The reaction H* + H* → H2(g) (recombinative desorption) at the two atoms of the upper terrace's last dimer (Si-H and Ge-H) on H-terminated Si(001)-(2×1) with rebonded SB steps (4.73 nm² cell) was studied in transition-state theory on HSE06-D3(BJ)//r²SCAN+rVV10 with a CCSD(T) cluster correction (remark: r2SCAN+rVV10 missed its lab check on barriers), where its log10 of the rate constant in s⁻¹ at 400 °C equals -4.1, its log10 of the rate constant in s⁻¹ at 600 °C equals -0.1, its log10 of the rate constant in s⁻¹ at 800 °C equals 2.5 and its log10 of the rate constant in s⁻¹ at 1000 °C equals 4.2. The etch step (*O)3SiF + HF(g) → (*O)2SiF2 + *OH (HF breaking the Si-O back bond) on amorphous SiO2 surface with an OH density of 4.1 nm⁻² (at a site where one Si atom starts bonded to F at 1.59, O at 1.60, O at 1.63, O at 1.63 Å, 1.45 nm² cell) was studied in transition-state theory on ωB97M-V//r²SCAN+rVV10 (remark: r2SCAN+rVV10 missed its lab check on barriers; one patch of a glass that a learned potential made; one site of one small amorphous model; the reference surface relaxed to a lower form; the surface is metastable, as it has a lower form), where its log10 k_ads→TS (s⁻¹) at 25 °C, adsorbed state as reactant equals -8.6, its log10 k_ads→TS (s⁻¹) at 250 °C, adsorbed state as reactant equals 0.4 and its log10 k_ads→TS (s⁻¹) at 600 °C, adsorbed state as reactant equals 5.3. The reaction Ga(CH3)2* → GaCH3* + CH3* (decomposition of an adsorbed fragment; the group's CH3 moves to a surface Al atom that is three or more bonds from its site, and its Ga atom bonds to a surface N atom that is two bonds from its site) at two bonded surface atoms (Al-H and N-Ga(CH3)2) on otherwise clean AlN(10-10) surface (1.23 nm² cell) was studied in transition-state theory on ωB97M-V//r²SCAN+rVV10 (remark: r2SCAN+rVV10 missed its lab check on barriers), where its log10 of the rate constant in s⁻¹ at 1100 °C equals 11.4, its log10 of the rate constant in s⁻¹ at 1350 °C equals 11.5 and its log10 of the rate constant in s⁻¹ at 1600 °C equals 11.6. The etch step (*Si)2(*SiF)SiF + H2O(g) → (*Si)2SiF(OH) + *SiHF (H2O breaking the Si-Si dimer bond) on Si(100)-2×1 with the dangling bond of every dimer atom saturated by one F (1.18 nm² cell) was studied in transition-state theory on r²SCAN+rVV10 (remark: this method missed its lab check on barriers), where its log10 of the elementary-step rate constant in s⁻¹ from the adsorbed state at T = 25 °C equals -7.6 and its log10 of the elementary-step rate constant in s⁻¹ from the adsorbed state at T = 250 °C equals 0.9. Within transition-state theory on ωB97M-V//r²SCAN+rVV10, the ligand transfer F* + AlCl2(CH3) → Cl* + AlFCl(CH3), which hands Cl to a top Al atom (originally bonded to 2 O and 2 F) on amorphous Al2O3 with 7.2 F/nm² (1.11 nm² cell) (remark: r2SCAN+rVV10 missed its lab check on barriers; a higher saddle may lie on the way; one patch of a glass that a learned potential made; the products lie above the transition state; the surface is metastable, as it has a lower form) is found to have a log10 k_ads→TS (s⁻¹) at 150 °C, adsorbed state as reactant of 5.1, a log10 k_ads→TS (s⁻¹) at 250 °C, adsorbed state as reactant of 6.5 and a log10 k_ads→TS (s⁻¹) at 350 °C, adsorbed state as reactant of 7.5. Within transition-state theory on rev-vdW-DF2//r²SCAN+rVV10, the reaction Ge-H* + Ti(NMe2)4 → Ge-Ti(NMe2)3* + HNMe2 (ligand exchange on a hydrogen-ended surface) on H-covered Ge(100)-(2×1) at 1 ML (one H per dimer atom) (1.28 nm² cell) (remark: not checked against measurements; a lower path may exist) is found to have a log10 k_ads→TS (k in s⁻¹) at 100 °C of 9.8, a log10 k_ads→TS (k in s⁻¹) at 200 °C of 10.4, a log10 k_ads→TS (k in s⁻¹) at 300 °C of 10.9 and a log10 k_ads→TS (k in s⁻¹) at 400 °C of 11.2. Within transition-state theory on r²SCAN+rVV10, the etch step CCl4(g) → CCl3 (on 2 Rh) + Cl (on 3 Rh), where the CCl3 is held only through its Cl, with no bond from its C to the surface (CCl4 breaking its C-Cl bond) on bare rhodium (111) facet (0.99 nm² cell) (remark: not checked against measurements; r2SCAN+rVV10's magnetism here may be an artefact) is found to have a log10 k_ads→TS (s⁻¹) at 25 °C, adsorbed state as reactant of 11.8. Within transition-state theory on rev-vdW-DF2//r²SCAN+rVV10, the reaction N-H* + Ta(NtBu)(NMe2)3 → N-Ta(NtBu)(NMe2)2* + HNMe2 (first ligand exchange) on β-Si3N4(0001) surface with 6.0 NH2/nm² and 6.0 NH/nm² (1.50 nm² cell) (remark: r2SCAN+rVV10 missed its lab check on barriers) is found to have a log10 surface reaction rate constant (s⁻¹, from the adsorbed state, 100 °C) of 3.5, a log10 surface reaction rate constant (s⁻¹, from the adsorbed state, 200 °C) of 5.4, a log10 surface reaction rate constant (s⁻¹, from the adsorbed state, 300 °C) of 6.7 and a log10 surface reaction rate constant (s⁻¹, from the adsorbed state, 400 °C) of 7.5. The reaction O-H* + O-InMe2* → (O)2InMe* + CH4 (later ligand exchange; following O-H* + InMe3 → O-InMe2* + CH4; the grafted In is bonded to two O of the surface) on monoclinic HfO2(001) bearing 7.6 bridging OH per nm² (hydroxylated) (1.06 nm² cell) was studied in transition-state theory on HSE06-D3(BJ)//r²SCAN+rVV10 (remark: r2SCAN+rVV10 missed its lab check on barriers), where its log₁₀(k/s⁻¹) for barrier crossing at 100 °C equals -0.6, its log₁₀(k/s⁻¹) for barrier crossing at 200 °C equals 2.5, its log₁₀(k/s⁻¹) for barrier crossing at 300 °C equals 4.5 and its log₁₀(k/s⁻¹) for barrier crossing at 400 °C equals 6.0. Within transition-state theory on RPBE//r²SCAN+rVV10, the reaction O-H* + AlMe3 → O-AlMe2* + CH4 (first ligand exchange) on hydroxylated wurtzite ZnO(10-10), with 3.0 terminal OH, 3.0 bridging OH and 3.0 H2O per nm² (1.34 nm² cell) (remark: r2SCAN+rVV10 missed its lab check on barriers) is found to have a log10 k_ads→TS (k in s⁻¹) at 100 °C of 9.3, a log10 k_ads→TS (k in s⁻¹) at 200 °C of 10.1, a log10 k_ads→TS (k in s⁻¹) at 300 °C of 10.7 and a log10 k_ads→TS (k in s⁻¹) at 400 °C of 11.1. The reaction O-TiCl3* + H2O → O-TiCl2(OH)* + HCl (co-reactant's ligand exchange; following O-H* + TiCl4 → O-TiCl3* + HCl; the grafted Ti is bonded to one O and two OH of the surface) on hydroxylated hexagonal-phase La2O3 (0001) (OH coverage = 10.0 nm⁻²) (1.20 nm² cell) was studied in transition-state theory on r²SCAN+rVV10 (remark: this method missed its lab check on barriers; the barrier may be largely the molecule's release from another site; the products lie above the transition state), where its log10 k_ads→TS (k in s⁻¹) at 400 °C equals 7.3.